- amorphous Zn2SiO4, reaction Zn-O + H2O → Zn-OH + H-O of one molecule with one Zn-O bond, at one 1.9 Å bond picked as typical, with the attacked Zn bonded to 4 O, and the leaving O to 1 Si and 2 Zn at angles of 113° and 119° to the bond, in the product: r2SCAN+rVV10 (remark: a learned potential made the glass; other bonds change too; the attacked bond doesn't fully break) net atomic charge on the attacked Zn (Bader) 1.34 e, q_Bader(leaving O) -1.48 e, net atomic charge of the molecule's O from Bader analysis -1.25 e, atoms-in-molecules (AIM) net charge of the transferred hydrogen 0.66 e
- amorphous InGaZnO4, reaction Zn-O + H2O → Zn-OH + H-O of one molecule with one Zn-O bond, at one 2.06 Å bond picked as typical, with the attacked Zn bonded to 5 O, and the leaving O to 1 Ga, 1 Zn and 2 In at angles of 95°, 104° and 125° to the bond, in the product: r2SCAN+rVV10 (remark: a learned potential made the glass; other bonds change too; the molecule falls apart with no barrier) net atomic charge on the attacked Zn (Bader) 1.26 e, q_Bader(leaving O) -1.33 e, net atomic charge of the molecule's O from Bader analysis -1.33 e, atoms-in-molecules (AIM) net charge of the transferred hydrogen 0.65 e